Calculated properties

Within r²SCAN+rVV10, a shorted capacitor of polar (Pca21) Hf0.5Zr0.5O2 (001) on Ti-ended TiN(111) and under Ta-ended TaN(111) (8 cation planes thick, ordered alloy, rock-salt TiN and rock-salt TaN strained to fit the film, abrupt single-domain model, polarization counted from cubic fluorite, polarized away from the top interface) (remark: not checked against measurements; an electrode reconstructed; the film became distorted at an interface) is found to have a Pz(film center)/Pz(bulk) of 89 %.
Within r²SCAN+rVV10, a ferroelectric o-phase (Pca21) Hf0.5Zr0.5O2 (001) layer between two grounded N-terminated TiN (111) contacts (8 cation planes thick, ordered alloy, rock-salt TiN strained to fit the film, abrupt single-domain model, polarization counted from cubic fluorite, with 1/2 O added and 1/2 H added for each outermost cation at its top interface, polarized away from the top interface) (remark: not checked against measurements; an electrode reconstructed) is found to have a Pz(film center)/Pz(bulk) of 117 %.
the short-circuited CoSi2/o-Hf0.5Zr0.5O2/CoSi2 heterostructure (polar Pca2_1 phase, Si-terminated electrodes, all layers (001)-oriented) (8 cation planes thick, ordered alloy, fluorite-type CoSi2 strained to fit the film, abrupt single-domain model, polarization counted from cubic fluorite, with 1/2 O added for each outermost cation at its top interface, polarized away from the top interface) was studied in r²SCAN+rVV10 (remark: not checked against measurements; the electrode is strained by up to 5.1%), where its Pz(film center)/Pz(bulk) equals 83 %.
a wurtzite Al0.86B0.14N(0001) capacitor with Mo-terminated MoN(0001) electrodes under short-circuit boundary conditions (N = 8 cation planes, zigzag-chain ordering of the minority cation, MoN (NiAs type) strained to the film, monodomain) was studied in r²SCAN+rVV10 (remark: not checked against measurements; the electrode is strained by up to 6.4%; an interface reacted), where its Pz(film center)/Pz(bulk) equals 101 %.
a capacitor stack at 0 V (film: wurtzite Al0.67Sc0.33N (0001), both electrodes: Ru (0001)) (8 cation planes thick, ordered alloy with zigzag chains of the rarer cation, hcp Ru strained to fit the film, abrupt single-domain model, with 1/3 N added for each outermost cation at its top interface, polarized toward the top interface) was studied in r²SCAN+rVV10 (remark: not checked against measurements), where its Pz(film center)/Pz(bulk) equals 102 %.
Within r²SCAN+rVV10, the Mo(110)/wz-Al0.67Sc0.33N(0001)/Mo(110) heterostructure under short-circuit conditions (8 cation planes thick, ordered alloy with zigzag chains of the rarer cation, bcc Mo strained to fit the film, abrupt single-domain model, with 1 N removed and 1 O added for each outermost cation at its top interface, polarized away from the top interface) (remark: not checked against measurements) is found to have a Pz(film center)/Pz(bulk) of 103 %.
a ferroelectric o-phase (Pca21) Hf0.5Zr0.5O2 (001) layer between two grounded Ta-terminated TaN (111) contacts (8 cation planes thick, ordered alloy, rock-salt TaN strained to fit the film, abrupt single-domain model, polarization counted from cubic fluorite, with 1 O removed for each outermost cation at its top interface, polarized away from the top interface) was studied in r²SCAN+rVV10 (remark: not checked against measurements), where its Pz(film center)/Pz(bulk) equals 105 %.
a shorted capacitor of wurtzite Al0.67Sc0.33N (0001) between a molybdenum (110) bottom electrode and a tungsten (110) top electrode (8 cation planes thick, ordered alloy with zigzag chains of the rarer cation, bcc Mo and bcc W strained to fit the film, abrupt single-domain model, polarized away from the top interface) was studied in r²SCAN+rVV10 (remark: not checked against measurements), where its Pz(film center)/Pz(bulk) equals 103 %.